{"formula": "Cs₂Rb₂Au₇Sn₂", "sg": "R3m", "xc": "PBE+D3(BJ)", "density of states within about 0.4 eV of the Fermi level [states/eV per atom]": 0.251}
{"formula": "CdZnS₂", "sg": "P3m1", "case": "(112̄0) slab, 3.9 Å thick", "xc": "HSE06@PBE", "electron affinity [eV]": 3.3}